GAM gives rhombohedral Ba1 O9 Sr2 Y4 (space group R3, no. 146) (remark: doubtful: it includes the strain energy of another functional's geometry) an E$_{mix}$ (ref. Sr$_{3}$Y$_{4}$O$_{9}$ and Ba$_{3}$Y$_{4}$O$_{9}$, both R3) of 1.817 meV per atom.
HSE06 hybrid DFT gives rhombohedral Ba2 O9 Sr1 Y4 (space group R3, no. 146) (remark: doubtful: it includes the strain energy of another functional's geometry) an E$_{mix}$ (ref. Sr$_{3}$Y$_{4}$O$_{9}$ and Ba$_{3}$Y$_{4}$O$_{9}$, both R3) of 11.85 meV per atom.